Calculated properties

VASP (PBE+U) run on Al10Ga26N36 containing magnesium as an impurity finished: defect level above the VBM = 0.4290 eV, log10(h⁺ capture coeff.) = -4.63 cm³/s, PL energy = 2.97 eV, radiative Cn = 0.667 10⁻¹³ cm³/s